DFT results

Experiment gives HgCl (I4/mmm) a density of 7.166 g/cm³ (calomel, 299 K, X-ray diffraction). With r2SCAN+D4, we obtain for calomel (dimercury dichloride) a density of 7.14 g/cm³ and an energy above competing phases of -87 meV/atom. With DFT-r2SCAN, we obtain for scheelite-type thallium(I) pertechnetate a density of 5.66 g/cm³, an energy above competing phases of -123 meV/atom and a cohesive energy of 4.75 eV/atom. Calculations on RbTlAlF5 (space group Pmmm, No. 47) with DFT-r2SCAN yield a density of 4.72 g/cm³, an energy above competing phases of 0 meV/atom and a cohesive energy of 4.57 eV/atom. With r2SCAN+rVV10, we obtain for BeHfN2 (space group P3m1, No. 156) a density of 8.66 g/cm³, an energy above competing phases of 157 meV/atom and a cohesive energy of 6.55 eV/atom.